First-principles data

crystal, case, method, remark, result
the reaction SiF3I* → SiF3* + I* on Ni/Si-terminated NiSi(010) (axes b < a < c), -, rev-vdW-DF2, this method missed its lab check, "forward barrier Ea,fwd, referenced to the adsorbed reactant 0.26 eV; Ea,app (from the gas-phase reactant) -0.14 eV"
fragmentation of surface-bound Mo(NH2)(CO)3 into surface-bound Mo(NH2)(CO)2 and CO on the (001) face of beta-Mo2N terminated by molybdenum and nitrogen, -, rev-vdW-DF2, this method missed its lab check, "forward barrier Ea,fwd, referenced to the adsorbed reactant 0.25 eV"
"cleavage of oxygen from surface-bound MoO2Br, with MoOBr and O both staying adsorbed, on tetragonal MoSi2(112) terminated by silicon", -, optB88-vdW//rev-vdW-DF2, the same calculation in rev-vdW-DF2 missed its lab check; the surface itself rearranges, "forward barrier Ea,fwd, referenced to the adsorbed reactant 1.01 eV"
decomposition of adsorbed CHNC(CH3)NC to adsorbed CH3C(N)NC and adsorbed CH on the Ir(111) surface, -, optB88-vdW//rev-vdW-DF2, the same calculation in rev-vdW-DF2 missed its lab check, "forward barrier Ea,fwd, referenced to the adsorbed reactant 1.50 eV"
*SiBr3Cl → *SiBr3 + *Cl on C54-TiSi2(111) (Si-terminated), -, optB88-vdW//rev-vdW-DF2, the same calculation in rev-vdW-DF2 missed its lab check, "forward barrier Ea,fwd, referenced to the adsorbed reactant 0.59 eV; Ea,app (from the gas-phase reactant) 0.00 eV"
CHC* dissociation to CH* and C* over Si-terminated tetragonal WSi2 (112), -, r2SCAN+rVV10//rev-vdW-DF2, the same calculation in rev-vdW-DF2 missed its lab check; a much lower path may exist, "forward barrier Ea,fwd, referenced to the adsorbed reactant 2.23 eV"
B–O bond scission of BO* to B* + O* over the Al/Rh termination of RhAl(110), -, rev-vdW-DF2, this method missed its lab check, "forward barrier Ea,fwd, referenced to the adsorbed reactant 1.82 eV"
Cl elimination from cyclo[C(CH2CH3)(SiCl3)CHCHCHCH]* to give cyclo[C(CH2CH3)(SiCl2)CHCHCHCH]* + Cl* on the Si-terminated (011) face of IrSi (b < a < c), -, rev-vdW-DF2, this method missed its lab check, "forward barrier Ea,fwd, referenced to the adsorbed reactant 2.02 eV; Ea,app (from the gas-phase reactant) 0.17 eV"
the reaction CH2CCHCHCHCHCC* → CH2CCHCH* + CHCHCC* on Si-terminated PtSi(011) (axes b < a < c), -, RPBE//rev-vdW-DF2, a much lower path may exist, "forward barrier Ea,fwd, referenced to the adsorbed reactant 2.44 eV"
decomposition of adsorbed CH3CH(CH2)NC(CH3)NC(CH2)CH3 to adsorbed CH3C(CH2)NC(CH3)N and adsorbed CH3CHCH2 on the Cu(111) surface, -, optB88-vdW//rev-vdW-DF2, the same calculation in rev-vdW-DF2 missed its lab check, "forward barrier Ea,fwd, referenced to the adsorbed reactant 1.18 eV"
decomposition of adsorbed RhO(CH2CHCHCH2) to adsorbed RhO and adsorbed CH2CHCHCH2 on the Rh(211) surface, -, RPBE//rev-vdW-DF2, -, "forward barrier Ea,fwd, referenced to the adsorbed reactant 0.23 eV"
formation of cyclo[C(CH2CH2)CHCHCHCH]* and H* from adsorbed C5H4Et on Mo(110), -, RPBE//rev-vdW-DF2, -, "forward barrier Ea,fwd, referenced to the adsorbed reactant 0.99 eV"
the reaction CHNH2* → CNH2* + H* on Sc/Si-terminated ScSi(010) (axes c < a < b), -, optB88-vdW//rev-vdW-DF2, the same calculation in rev-vdW-DF2 missed its lab check; the program warned about an electronic state, "forward barrier Ea,fwd, referenced to the adsorbed reactant 0.93 eV"
reaction Al(CH3)2Cl* → Al(CH3)Cl* + CH3* on Al-terminated θ-CuAl2(001) precovered with 15.7 Al per nm², lateral cell area: 1.46 nm², RPBE//rev-vdW-DF2, -, "forward barrier Ea,fwd, referenced to the adsorbed reactant 0.03 eV; Ea,app (from the gas-phase reactant) -0.28 eV; coverage-induced shift of the transition-state energy from its clean-surface value, both relative to the gas phase -0.15 eV"
reaction Ru(C2H5)Cp(CO)2* → Ru(C2H4)Cp(CO)2* + H* on Ru(10-11), -, rev-vdW-DF2, this method missed its lab check, "forward barrier Ea,fwd, referenced to the adsorbed reactant 0.53 eV; Ea,app (from the gas-phase reactant) -2.84 eV"
the reaction SiF2N(CH3)2* → SiFN(CH3)2* + F* on Ru/Si-terminated CsCl-type RuSi(110), -, rev-vdW-DF2, this method missed its lab check, "forward barrier Ea,fwd, referenced to the adsorbed reactant 1.00 eV"
elementary step SiI2OCH(CH2N(CH3)2)(CH3)* → SiIOCH(CH2N(CH3)2)(CH3)* + I* on the nickel-terminated (100) surface of δ-Ni2Si (lattice parameters b < a < c), -, RPBE//rev-vdW-DF2, -, "forward barrier Ea,fwd, referenced to the adsorbed reactant 0.14 eV"
the reaction CH3O* → HCHO* + H* on W(110), -, RPBE//rev-vdW-DF2, -, "forward barrier Ea,fwd, referenced to the adsorbed reactant 0.90 eV"
dissociation of adsorbed TiH(NH)F into adsorbed TiH(NH) and F on the N/Ti-terminated TiN(100) surface, -, optB88-vdW//rev-vdW-DF2, the same calculation in rev-vdW-DF2 missed its lab check, "forward barrier Ea,fwd, referenced to the adsorbed reactant 1.83 eV"
the reaction Al(dmap)Cl2* → Al(dmap)Cl* + Cl* on Al/Ni-terminated NiAl(110), dmap: 1-dimethylamino-2-propoxide, rev-vdW-DF2, this method missed its lab check; an adsorbate has partly split; the saddle has no imaginary mode on a rigid slab; the top lies below the separated reactants or products, "forward barrier Ea,fwd, referenced to the adsorbed reactant 0.04 eV"
dissociation of adsorbed Al(CH3)I into adsorbed AlI and CH3 on the Al-terminated Al3Ta(110) surface, -, RPBE//rev-vdW-DF2, the saddle has no imaginary mode on a rigid slab; the surface itself rearranges, "forward barrier Ea,fwd, referenced to the adsorbed reactant 0.87 eV"
dissociation of adsorbed OSiO into adsorbed SiO and O on the Co/Si-terminated CoSi(100) surface, -, optB88-vdW//rev-vdW-DF2, the same calculation in rev-vdW-DF2 missed its lab check, "forward barrier Ea,fwd, referenced to the adsorbed reactant 0.91 eV"
dissociation of adsorbed SiCl2(CH3)2 into adsorbed SiCl(CH3)2 and Cl on Ni(111), -, optB88-vdW//rev-vdW-DF2, the same calculation in rev-vdW-DF2 missed its lab check; further bonds break past the saddle, "forward barrier Ea,fwd, referenced to the adsorbed reactant 0.53 eV; Ea,app (from the gas-phase reactant) -0.12 eV"
the reaction Al(N(CH3)2)(CH3)* → Al(CH3)* + N(CH3)2* on Al-terminated γ-TiAl(110), -, optB88-vdW//rev-vdW-DF2, the same calculation in rev-vdW-DF2 missed its lab check, "forward barrier Ea,fwd, referenced to the adsorbed reactant 0.71 eV"